Simulation summary

At the DD-PBE0 on HSE06 geometries level, the H-Li pair (Hᵢ–Li_Ga) in monoclinic gallium(III) oxide (charge +1, spin 1, on the Ga site with 4 O at a mean 1.84 Å, about Cs symmetry, nucleus: Ga with 6 O at 1.93 to 2.07 Å, 2.0 Å from the atom with the most spin, mean of 2 alike) shows a CQ(⁶⁹Ga) of 11.1 MHz and a site spin magnetisation (Voronoi-cell integration) of -0.006 electrons.